Computed values

At the GGA-PBE level, BaPbF₄ [R3̄m, no. 166] shows a bulk modulus B of 60 GPa.
According to HSE, a free-standing 2D crystal of Sn₃S₂Se₄ has a theoretical band gap of 1.60 eV.
At the MACE-MPA-0+D3(BJ) (machine-learned potential) level, Ba₃SnTi₂O₉ [Cmmm, no. 65] shows a mean atomic volume of 13.3 Å^3/atom.
At the AM05 level, SnTe₂ (tin ditelluride) [Fd3̄m, no. 227] shows a mean density of states in a window of roughly ±0.4 eV centred on E_F of 0.626 states/eV per atom.
At the PBE+D3(BJ) level, Zn₃S₂Se [P3m1, no. 156] ((112̄0) biaxial strain, ε = +1.2%) shows a direction-averaged hole mass m_h (harmonic mean) of 0.328 mₑ, a strain energy of 2.481 meV atom⁻¹ and an average in-plane stress (tensile positive) of 1.593 GPa.
According to SevenNet-0 (machine-learned potential), MoIr [R3̄m, no. 166] ((0001) biaxial strain, ε = +1.5%) has a strain energy of 8.778 meV atom⁻¹ and an average in-plane stress (tensile positive) of 6.150 GPa.
At the PBEsol+D3(BJ) level, CdZn₂O₃ [Cm, no. 8] (sheared by +0.75% between the [100] and [010] axes) shows a theoretical smallest valence-to-conduction band gap at the same k-point of 0.176 eV.
According to SevenNet-l3i5 (machine-learned potential), Al₂AsSb [R3m, no. 160] has a G_H of 23.12 GPa, an aggregate Young's modulus Y (VRH) of 60.95 GPa, a C11 of 86.65 GPa, a C12 of 37.52 GPa, a C13 of 38.91 GPa and a C33 of 100.4 GPa.
According to RPBE, a free-standing 2D crystal of In₂GaSe₄ (in-plane strain: -1.5%, biaxial) has a theoretical band gap of 0.00 eV.
At the GGA-PBE level, delafossite copper indium oxide (-2% uniaxial strain parallel to [0001]) shows a strain energy of 4.125 meV atom⁻¹ and a uniaxial tensile stress (negative in compression) of -4.496 GPa.
According to r²SCAN, Hf₃CN₂ [P2/m, no. 10] ((100) biaxial strain, ε = +1%) has a maximum first-shell bond length around hafnium of 2.313 Å and a strain along the (100) plane normal of -0.546 %.
At the optB88-vdW level, HfTiMo₂Si₈ [Pm, no. 6] (remark: doubtful: it includes the strain energy of another functional's geometry) shows a formation enthalpy of -0.24 eV atom⁻¹.